Calculated properties

- ZnWO4 (P2/c), (001) surface, 10.0 Å film: LAK E_vac − E_VBM 8.15 eV
- InAl2N2P (P3m1), Ge substituting for N (next to 1 Al), 1 in 8: r²SCAN density of states within about 0.4 eV of the Fermi energy 0.160 states/eV per atom
- NbTaAl2O8 (Cm): GGA-PBEsol lattice constant a 12.16 Å, lattice parameter b 3.775 Å, lattice parameter c 6.464 Å, D_calc 5.357 g/cm^3, average distance from each atom to its closest neighbor 1.864 Å, β angle of the conventional unit cell 107.8 °
- Sr2NiWO6 (I4/m), (100) surface, 11.2 Å film: GGA-PBE (remark: not the ground state) surface energy γ 0.99 J/m²